{"formula": "clean α-Al2O3(0001) surface", "case": "Al atom (bonded to 3 C, and to 3 O of the surface) of intact adsorbed AlMe3, 0.73 nm⁻² coverage", "xc": "r2SCAN+rVV10", "remark": "at best metastable, as a reacted form is lower", "shortest bond length Al-C [Å]": 2.24, "longest bond length Al-C [Å]": 2.25, "bond length Al-O (to the surface) [Å]": 1.91, "height above the adsorbate-free surface's top heavy atom [Å]": 1.1}
{"formula": "bare Mo(110)", "case": "Al atom (in C2H6Al; bonded to 2 C, and to 3 Mo of the surface) of the adsorbed product of the step AlMe3 → AlMe2* + Me*, coverage 0.89 per nm²", "xc": "r2SCAN+rVV10", "remark": "the product may have lower forms", "shortest bond length Al-C [Å]": 1.96, "longest bond length Al-C [Å]": 2.10, "shortest bond length Al-Mo (to the surface) [Å]": 2.71, "longest bond length Al-Mo (to the surface) [Å]": 2.77, "height above the adsorbate-free surface's top heavy atom [Å]": 2.1}